Calculated properties

Crystal, Space group, Case, Theory, Remark, Volume [Å³/atom]
rhombohedral CsRb₂SbF₆, "R3, no. 146", -, r²SCAN, -, 21.6
tetragonal ZnSnSb₂ (zinc tin antimonide), "P4̄m2, no. 115", -, GGA-PBEsol, -, 31.1
monoclinic BeCdSn₂SbAs₃, "Cm, no. 8", -3.6% (001) biaxial strain, r²SCAN, -, 25.5
stannite CZGeS, "I4̄2m, no. 121", -, HISS, -, 18.6
Ti3Co, Immm, -, CHGNet 0.3.0 (machine-learned potential), -, 15.2
HfZrAu2Al2, Amm2, -, GGA-PBEsol, doubtful: it relaxed to a cell whose proportions differ from the given one's by over 8%, 18.1
trigonal LaAuZnSb₂, "P3m1, no. 156", -, HSE, -, 27.9
Ba2Rh, P63mc, -, r2SCAN+SOC, -, 43.3
orthorhombic ScGe (scandium monogermanide), "Cmcm, no. 63", -, GAM, -, 19.2
trigonal Sc₂C (discandium carbide), "P3̄m1, no. 164", -0.5% (0001) biaxial strain, r²SCAN, -, 17.9
trigonal Rh₃Hg₂Sb, "P3̄m1, no. 164", -, GGA-PBEsol, -, 16.5
rhombohedral BaNiF₆ (barium hexafluoronickelate(IV)), "R3̄m, no. 166", uniaxial strain ε = -1% along [11̄00], optB88-vdW, -, 13.6